| formula | space group | case | experiment | method | remark | work function φ [eV] |
|---|---|---|---|---|---|---|
| MoAs | - | (001) film, about 10 Å thick, with Nb for the outermost Mo | - | PBE | - | 3.11 |
| GeSiW(110) surface | No. 107 | 6.9 Å thick layer | - | PBEsol | - | 4.40 |
| intermetallic RuCuAl₂(110) surface | No. 123 | 6.4 Å thick layer | - | PBE | - | 4.70 |
| ordered RuGe₀.₅Si₀.₅ | - | (100) surface slab, ~10 Å thick, outermost Ge replaced by Pd | - | PBE | - | 4.59 |
| intermetallic Fe₃Co(010) surface | No. 65 | 4.0 Å thick layer | - | PBEsol | - | 4.90 |
| ordered InSe₀.₅S₀.₅ | - | Sb incorporated on the S sublattice (Sb_S) in a sheet, Sb doping level: 25% | - | PBEsol | - | 5.67 |
| copper tin oxide CuSnO₂ | No. 99 | 2D slab, thickness 1 layer | - | PBE+D3(BJ) | - | 5.04 |
| intermetallic GdLi(110) surface | No. 221 | 5.2 Å thick layer | - | PBEsol | - | 3.15 |
| vanadium gallium antimonide VGaSb | No. 151 | (0001) surface plane, 6.9 Å thick layer | - | PBEsol | doubtful | 4.21 |
| ordered W₀.₅Mo₀.₅Si₂(101) surface | No. 123 | 5.9 Å thick layer | - | PBE | - | 5.06 |
| ordered GaP₀.₅As₀.₅(001) surface | No. 12 | 13.6 Å thick layer | - | PBEsol+D3(BJ) | - | 4.94 |
| hcp La | P63/mmc | (0001) surface, 8.9 Å film | La (α, hexagonal, P63/mmc): work function 3.5 eV | rev-vdW-DF2 | - | 3.32 |
| intermetallic PdCuSn₂(010) surface | No. 58 | 3.5 Å thick layer | - | RPBE | - | 4.11 |
| MnCoSb4 | P2/m | (110) surface, 5.7 Å film | - | PBEsol | - | 4.36 |
| rutile-type CrO₂(100) surface | - | 4.4 Å thick layer | - | PBEsol | - | 5.78 |
| 1H-AlCaSi(11-20) surface | No. 187 | 4.2 Å thick layer | - | PBE+D3 | - | 3.89 |